Task: estimate the r²SCAN result for AgPdSc (I4mm, no. 107).
Answer: resistivity from phonons at 300 K (in the basal plane) 16.23 μΩ cm, resistivity from phonons at 300 K (along c) 13.57 μΩ cm, electron-phonon coupling constant λ 0.265 and electrons' mean free path at 300 K 9.124 nm

Task: estimate the r²SCAN result for Li2BaSnO4 (I-42m) (on the lattice of Li2BaGeO4).
Answer: mean distance to the nearest neighbour 2.048 Å and mean distance from the Sn site to its 4 nearest neighbours 1.953 Å

Task: estimate the r2SCAN+D3(BJ) result for Pt₂TaSe₅Te (Cm, no. 8).
Answer: formation energy -0.49 eV/atom

Task: estimate the GGA-PBEsol result for In4SSe5 (C2/m) (remark: without LO-TO splitting).
Answer: highest zone-center phonon 215 cm-1

Task: estimate the mBEEF result for Mn2Fe4Al3In3 (I4/mmm) (remark: doubtful: it includes the strain energy of another functional's geometry).
Answer: formation energy -0.01 eV/atom

Task: estimate the optB86b-vdW result for HfSiO₄ (hafnium silicate) (P4/nbm, no. 125).
Answer: theoretical smallest direct gap 4.040 eV

Q: What does LDA give for ordered Rb₀.₅K₀.₅TlBr₁.₅Cl₀.₅ (Pm, no. 6)?
A: The energy of mixing from RbKTl2Cl4 and RbKTl2Br4 in the P2/m structure is 4.167 meV/atom.

Task: estimate the r2SCAN+D3(BJ) result for In₃PSb₂ (Imm2, no. 44) (remark: doubtful: it includes the strain energy of another functional's geometry).
Answer: formation energy -0.23 eV/atom

Task: estimate the HSE result for Ga₄V₂Zr (I4/mmm, no. 139).
Answer: theoretical band gap 0.00 eV

Q: What does r²SCAN give for Ta₆O (C2/m, no. 12) ((001) plane strained biaxially by +1.2%)?
A: The lowest optical phonon at the zone centre (negative if imaginary) is 101.2 cm⁻¹.

Task: estimate the PET-OMAD-S (machine-learned potential) result for NbPd2Al3 (P4/mmm).
Answer: lowest optical phonon at the zone centre (negative if imaginary) 87.89 cm⁻¹

Q: What does PET-OMat-S (machine-learned potential) give for Ca₂SF₂ (P-3m1, no. 164)?
A: The volume is 17.7 Å³/atom.